Simulation summary

AM05 run on Hf3InN [Cmcm, No. 63] finished: density of states within about 0.4 eV of the Fermi energy = 0.509 states/eV per atom
r2SCAN meta-GGA run on MoPd3 [R-3m, No. 166] finished: a-axis lattice constant = 2.765 angstrom, lattice parameter c = 27.14 angstrom, crystal density = 11.51 g/cc, mean nearest-neighbour distance = 2.735 angstrom, minimum nearest-neighbour distance = 2.725 angstrom
HSE06+D3 run on YHBrI [P-3m1, No. 164], isolated sheet, 1L nanosheet finished: out-of-plane distance between the outermost atoms = 4.002 angstrom, a-axis lattice constant = 3.903 angstrom
r2SCAN meta-GGA run on TiFeTe [F-43m, No. 216], Te-site S (STe), 1 in every 16 substituted finished: a-axis lattice constant = 5.820 angstrom, mean dopant–neighbour distance over the 4 closest atoms = 2.398 angstrom, relative change in mean atomic volume = -1.229 %
BEEF-vdW run on Y3RuO7 [C2221], Zr substituting for Y (6-fold site), 1 in 12 (remark: not the ground state; doubtful: it includes the strain energy of another functional's geometry) finished: substitution energy E_sub = 0.20 eV
HSE12s run on Zr5TaSb2 [C2/c, No. 15], neutral missing Ta atom (VTa), cell size N_atoms = 32 finished: density of states within about 0.4 eV of the Fermi energy = 0.765 states/eV per atom
r2SCAN meta-GGA run on Sc4RhNi2 [R-3m, No. 166] finished: mean atomic volume = 17.8 Å3/atom
HSE06 hybrid DFT run on Ta4WMo3 [Pmmm, No. 47], neutral missing Mo atom (VMo) (site 1 of 2), cell size N_atoms = 32 finished: density of states within about 0.4 eV of the Fermi energy = 0.701 states/eV per atom